Computed values

formula  system  method  d_P-Si (new bond, final state) [angstrom]  d_H-Si (new bond, final state) [angstrom]
Cl/Si(001)-(2×1), Cl-covered everywhere but the reaction site  reaction PH3(g) → PH2* + H* (dissociative adsorption) at the two atoms of one dimer (bare Si and bare Si), 2.36 nm² supercell  r2SCAN+rVV10  2.27  1.49